Computed values

| Compound | Symmetry | Theory | Energy of the lowest non-altermagnetic order relative to the lowest altermagnetic order [meV per magnetic atom] |
|---|---|---|---|
| NiTaO4 | I41md | r2SCAN+U | -154.8 |
| GdRuO4 | Pc | DFT (r2SCAN) | -1.6 |
| TiVSiO5 | C2/c | r2SCAN+U | -10.8 |
| SrCoO(AsO4) | C2/c | r2SCAN+U | -2.2 |
| Y4MnFe2AlO12 | P21/c | DFT (r2SCAN) | 0.0 |
| Mg2V3O8 | P63mc | r2SCAN+U | -0.7 |
| CuZnO2 | Pna21 | r2SCAN+U | -0.1 |
| CoO | P42/mmc | r2SCAN+U | -11.0 |